| Compound | Space group | System | Method | Strain energy per atom [meV atom⁻¹] | Mean biaxial stress (tension positive) [GPa] |
|---|---|---|---|---|---|
| Na2PdC2 | #164 | (0001) biaxial strain, ε = -1% | DFT (PBEsol) | 0.846 | -0.702 |
| spinel cobalt orthosilicate | - | (110) biaxial strain, ε = +0.8% | PET-OMat-S (machine-learned potential) | 1.275 | 2.562 |